DFT results

Calculations on FePb2TaO6 (Fm-3m) (-3% uniaxial strain along [001], other dimensions held) with PET-OMat-S (machine-learned potential) (remark: not the ground state) yield a strain energy of 11.21 meV atom⁻¹ and a σ (uniaxial, tension positive) of -9.613 GPa.
With PBEsol, we obtain for trigonal AlY2InN4 (P3m1, no. 156) ((0001) in-plane biaxial strain of -1%) a me* of 0.18 mₑ.
With revPBE, we obtain for KNaH2Se2 (Pm) (remark: doubtful: it includes the strain energy of another functional's geometry) a formation energy of -0.67 eV/atom.
With rev-vdW-DF2, we obtain for trigonal GaGe2SbTe5 (P3m1, no. 156) an atomic volume of 28.4 Å^3/atom.